Simulation summary

Calculations on the reaction Mo(PhEt)2 → Mo(PhEt)* + PhEt (Mo(PhEt)2 = bis(ethylbenzene)molybdenum) on amorphous HfO2 with 6.7 OH per nm² (1.19 nm² cell) with optB88-vdW//r2SCAN+rVV10 (remark: r2SCAN+rVV10 missed its lab check on barriers; a lower path may exist; an approximate top, which may be no true saddle; crowded by its periodic images; its electronic state is in doubt; one patch of a glass that a learned potential made; the saddle covers only part of the step) yield an activation barrier (from the adsorbed state) of 2.08 eV and a transition-state energy (relative to the separated reactants) of 0.56 eV.

With optB88-vdW//r2SCAN+rVV10, we obtain for the reaction [C4H9S]* + MoO2(acac)2 → acac* + [C4H9S]MoO2(acac) (MoO2(acac)2 = bis(acetylacetonato)dioxomolybdenum) at a full inhibitor layer of butanethiol (bound by BuSH → C4H9S* + ½ H2; 5.6 per nm²), less one molecule per cell, on TiN(100) (clean surface) (slab cell with a surface area of 1.78 nm²) (remark: not checked against measurements; a higher saddle may lie on the way; a structure isn't fully relaxed; from a constrained structure, not a true saddle; its electronic state is in doubt; the reference layer relaxed to a lower form) an activation barrier (from the adsorbed state) of 3.33 eV.

With ωB97M-V//r2SCAN+rVV10, we obtain for the reaction Ru(cymene)(chd·H)* + H2 → RuH(cymene)(chd·H)* + H* (with that H on an atom that held the fragment) on a-SiO2:OH (4.1 per nm²) with O-Ru(cymene)(chd·H)* from the O-H* + Ru(cymene)(chd) step (slab cell with a surface area of 1.45 nm²) (remark: not checked against measurements; a lower path may exist; one patch of a glass that a learned potential made; the precursor's own reaction is doubtful; the slab has a lower form) an activation barrier (from the adsorbed state) of 1.19 eV and a transition-state energy (relative to the separated reactants) of 1.00 eV.

Calculations on the reaction MoOF3* + H2 → MoHF3(OH)* on amorphous Al2O3 with 7.2 OH per nm², carrying the product of O-H* + MoOF4 → O-MoOF3* + HF (1.11 nm² cell) with HSE06-D3(BJ)//r2SCAN+rVV10 (remark: not checked against measurements; a lower path may exist; one patch of a glass that a learned potential made; the slab has a lower form) yield an activation barrier (from the adsorbed state) of 2.22 eV and a transition-state energy (relative to the separated reactants) of 2.11 eV.

With r2SCAN+rVV10, we obtain for the reaction Ru(acac)3 → C15H20O6Ru* + H* (by C-H scission; Ru(acac)3 = tris(acetylacetonato)ruthenium) on bare Cu(111) (1.48 nm² cell) (remark: this method missed its lab check on barriers; a lower, reacted state exists) an activation barrier (from the adsorbed state) of 0.74 eV.

With rev-vdW-DF2//r2SCAN+rVV10, we obtain for the reaction O-H* + MoCl5 → O-MoCl4* + HCl at a full inhibitor layer of bis(dimethylamino)dimethylsilane (bound by SiMe2(NMe2)2 + H* → SiC4H12N* + C2H7N; 2.0 per nm²) on model native oxide of Mo: a-MoO3, 4.1 OH nm⁻² (slab cell with a surface area of 1.46 nm²) (remark: not checked against measurements; a structure isn't fully relaxed; from a constrained structure, not a true saddle; its electronic state is in doubt; one patch of a glass that a learned potential made) an activation barrier (from the adsorbed state) of 0.63 eV.

With optB88-vdW//r2SCAN+rVV10, we obtain for the reaction Ru(C5H5)Et(CO)2* + H2 → RuH(C5H5)(CO)2* + C2H6 on amorphous Si3N4 with 4.3 NH2 and 4.3 NH per nm², carrying the product of RuCpEt(CO)2 → RuC9H10O2* (with new covalent bonds) (slab cell with a surface area of 1.16 nm²) (remark: not checked against measurements; a higher saddle may lie on the way; an approximate top, which may be no true saddle; its edge-sharing tetrahedra may be unusually reactive; one patch of a glass that a learned potential made; the adsorbed and transition states count from slightly different forms of the surface; the reference surface relaxed to a lower form; the slab has a lower form) an activation barrier (from the adsorbed state) of 1.84 eV.